Computed values

a-In2O3-ZnO-Al2O3-SnO2 (molar ratio 18.2:36.5:16.9:28.4) by r2SCAN+rVV10 (remark: a learned potential made the glass) → density 5.591 g/cm³, Young's modulus 112.393 GPa, mean coordination of the cations 4.984, mean bond length 2.014 Å, formation energy -2.081 eV/atom